[HSE06 on r²SCAN geometries] low-density a-InGaZnO4 model with ρ = 5.24 g·cm⁻³, O atom (bonded to 3 In and 1 Ga; 3.10 Å from the defect) at an O vacancy (charge +2; the missing O was bonded to 2 Ga and 1 Zn; nearest metals Zn at 2.3 Å, Ga at 2.5 Å, Ga at 2.7 Å, In at 3.3 Å and Ga at 3.8 Å) (remark: such values missed their lab check; a learned potential made the glass; includes a lasting rearrangement of the glass): ¹⁷O NMR quadrupolar coupling parameter C_Q = 3.67 MHz